dielectric-dependent range-separated hybrid r2SCAN run on Sn on B's site in free-standing monolayer h-BN (remark: such values missed their lab check) finished: (0/+) CTL above the VBM = 0.72 eV, (+1/0) charge transition level relative to the vacuum level = -7.12 eV, (-/0) CTL above the VBM = 3.79 eV, (0/-1) charge transition level relative to the vacuum level = -4.05 eV
HSE06 run on tetragonal lead titanate (P4mm), W-on-Pb substitution (remark: spin-orbit coupling matters here, and is left out; less sure for a partly filled d or f shell; the host's gap is unsure) finished: (3+/4+) CTL above the VBM = 1.06 eV, (3+/4+) CTL below the CBM = 2.09 eV, (2+/3+) CTL above the VBM = 1.94 eV, (2+/3+) CTL below the CBM = 1.21 eV
r2SCAN+rVV10 with HSE06 band edges + a hydrogenic model with r2SCAN's band mass run on InP (indium phosphide), Na at an interstitial site (remark: a lower state may be missing) finished: (0/+) CTL above the VBM = 1.41 eV, (0/+) CTL below the CBM = 0.01 eV
HSE06 run on β-silicon nitride, Os-on-Si substitution, net magnetization 1 μB (q = +1), 0 μB (q = 0) finished: (0/+) CTL above the VBM = 1.51 eV, (0/+) CTL below the CBM = 4.25 eV
PBEsol on r2SCAN geometries run on excess Ge atom dissolved in fluorosilicate glass (SiOF) at 7% F, most stable site in each amorphous cell, cell-averaged (remark: not checked against measurements; the glass is a bond-switching model) finished: (+/2+) CTL above the VBM = 1.97 eV, (0/+) CTL above the VBM = 2.84 eV
r2SCAN+rVV10 + SOC run on C adatom on free-standing monolayer InSe (remark: the same atoms are lower as another defect; such values missed their lab check) finished: (-/0) CTL above the VBM = 1.64 eV, (-/0) CTL below the CBM = 0.41 eV, (0/-1) charge transition level relative to the vacuum level = -4.60 eV
HSEsol run on α-Al2O3 (R-3c), Na on Al's site, in its lowest form at each charge (remark: not checked against measurements) finished: (2-/-) CTL above the VBM = 1.49 eV, pressure coefficient of the energy separation from the VBM up to the (-1/-2) level = 2 meV/GPa, pressure coefficient of EC − ε(-1/-2) = 47 meV/GPa
HSE06 run on Nb on Mo's site beside an adatom of H in free-standing monolayer 2H-MoS2 (remark: the same atoms are lower as another defect; such values missed their lab check) finished: (-/0) CTL above the VBM = 2.27 eV, (-/0) CTL below the CBM = -0.05 eV, (0/-1) charge transition level relative to the vacuum level = -4.11 eV
HSE06 run on 4H-SiC (P63mc), Li on C's site, on the 2a site with 4 Si neighbours at a mean 1.89 Å (remark: a charge may not be stable; the host's gap may be too narrow) finished: (2+/3+) CTL above the VBM = 1.33 eV, (2+/3+) CTL below the CBM = 1.81 eV, (+/2+) CTL above the VBM = 1.45 eV, (+/2+) CTL below the CBM = 1.69 eV, (0/+) CTL above the VBM = 2.03 eV, (0/+) CTL below the CBM = 1.11 eV
r2SCAN with HSE06 band edges run on HfZrO4 (P21), C on Hf's site, an ordered alloy (remark: a charge may not be stable; the host's gap may be too narrow) finished: (3-/2-) CTL above the VBM = 4.64 eV, (3-/2-) CTL below the CBM = 1.06 eV
r2SCAN with HSE06 band edges run on CaF2 (Fm-3m), N on F's site (remark: an unsure finite-size correction; the carriers may be the host's own; a charge may not be stable; the host's gap may be too narrow) finished: (2+/3+) CTL above the VBM = 1.56 eV, (2+/3+) CTL below the CBM = 7.89 eV
r2SCAN with HSE06 band edges run on orthorhombic strontium bismuth tantalate (Cmc2_1), Zn-on-Ta substitution (remark: a charge may not be stable; the host's gap is unsure; the carriers probably lie mostly on the host's atoms) finished: (+/2+) CTL above the VBM = 0.83 eV, (+/2+) CTL below the CBM = 2.94 eV, (0/+) CTL above the VBM = 0.91 eV, (0/+) CTL below the CBM = 2.86 eV
r2SCAN run on monoclinic hafnium oxide (P2_1/c), complex of a W-on-Hf substitution and an O monovacancy, most stable configuration of each charge state (remark: not checked against measurements) finished: (0/+) CTL above the VBM = 3.03 eV, pressure coefficient of the energy separation from the VBM up to the (+1/0) level = 10 meV/GPa, pressure coefficient of EC − ε(+1/0) = -5 meV/GPa
r2SCAN+rVV10 + SOC run on monolayer puckered GeSe (free-standing) containing Sb_Ge (remark: one charge is never the lowest in HSE06 (negative U); such values missed their lab check) finished: (0/+) CTL above the VBM = 0.76 eV, (0/+) CTL below the CBM = 0.80 eV, (+1/0) charge transition level relative to the vacuum level = -4.21 eV, (-/0) CTL above the VBM = 0.97 eV, (-/0) CTL below the CBM = 0.60 eV, (0/-1) charge transition level relative to the vacuum level = -4.00 eV
dielectric-dependent range-separated hybrid r2SCAN run on H adatom on free-standing monolayer GaS (remark: the same atoms are lower as another defect; one charge is never the lowest in HSE06 (negative U); such values missed their lab check) finished: (0/+) CTL above the VBM = 2.64 eV, (0/+) CTL below the CBM = 1.65 eV, (+1/0) charge transition level relative to the vacuum level = -4.69 eV, (-/0) CTL above the VBM = 2.61 eV, (-/0) CTL below the CBM = 1.68 eV, (0/-1) charge transition level relative to the vacuum level = -4.73 eV
HISS run on wurtzite GaN (P63mc), F on N's site next to a vacancy of Ga, net spin 2 μB at charge +1 and 1 μB at charge 0 (remark: the spin is unsure; this method missed its lab check) finished: (0/+) CTL above the VBM = 1.55 eV, (0/+) CTL below the CBM = 2.51 eV
dielectric-dependent range-separated hybrid r2SCAN run on O2 on Se's site in free-standing monolayer 1T-HfSe2 (remark: the same atoms are lower as another defect; such values missed their lab check) finished: (2-/0) CTL above the VBM = 1.07 eV, (2-/0) CTL below the CBM = 0.99 eV, (0/-2) charge transition level relative to the vacuum level = -5.43 eV
r2SCAN run on GaAs (gallium arsenide), Pt-on-Ga substitution, net magnetization 1 μB (q = 0), 0 μB (q = -1) (remark: the spin is unsure; this method missed its lab check) finished: (-/0) CTL above the VBM = 0.60 eV, (-/0) CTL below the CBM = 0.36 eV
DD-r2SCAN run on diamond cubic Si (Fd-3m), N on Si's site, in its lowest form at each charge finished: (-/0) CTL above the VBM = 0.90 eV, pressure coefficient of the energy separation from the VBM up to the (0/-1) level = -17 meV/GPa, pressure coefficient of EC − ε(0/-1) = 0 meV/GPa
HSE06 run on interstitial Mo atom located within the sheet of suspended single-layer Janus 2H-MoSSe (remark: the same atoms are lower as another defect; such values missed their lab check) finished: (+/2+) CTL above the VBM = -0.47 eV, (+/2+) CTL below the CBM = 2.57 eV, (+2/+1) charge transition level relative to the vacuum level = -6.53 eV, (0/+) CTL above the VBM = 0.34 eV, (0/+) CTL below the CBM = 1.77 eV, (+1/0) charge transition level relative to the vacuum level = -5.73 eV
r2SCAN+rVV10 + SOC run on beryllium atom replacing tin in a free-standing 1T-SnS2 monolayer (remark: one charge is never the lowest in HSE06 (negative U); such values missed their lab check) finished: (-/0) CTL above the VBM = 2.00 eV, (-/0) CTL below the CBM = -0.05 eV, (0/-1) charge transition level relative to the vacuum level = -5.11 eV, (2-/-) CTL above the VBM = 1.70 eV, (2-/-) CTL below the CBM = 0.26 eV, (-1/-2) charge transition level relative to the vacuum level = -5.41 eV
r2SCAN run on a-InGaZnO (In:Ga:Zn = 4:2:3) with one O atom replaced by N, threefold O site in the pristine host, with Ga at 1.80 Å, Zn at 1.89 Å and In at 2.14 Å (remark: a learned potential made the glass; not checked against measurements, and a related check on crystals missed; one site in one model) finished: (-/+) CTL above the VBM = 0.49 eV
r2SCAN run on O interstitial in amorphous In-Ga-Zn-O (In:Ga:Zn = 4:1:1), peroxo species when q = 0, r(O–In) = 2.10, 2.37 Å and, for the partner atom, r(O′–In) = 2.23, 2.28 Å (remark: a learned potential made the glass; not checked against measurements, and a related check on crystals missed; one site in one model) finished: (2-/0) CTL above the VBM = 0.40 eV
HSE06 + a hydrogenic model with r2SCAN's band mass run on rutile SnO2 (P42/mnm), interstitial As (remark: a lower state may be missing; the host's gap may be too narrow; this method missed its lab check) finished: (+/2+) CTL above the VBM = 2.76 eV, (+/2+) CTL below the CBM = 0.10 eV, (0/+) CTL above the VBM = 2.84 eV, (0/+) CTL below the CBM = 0.03 eV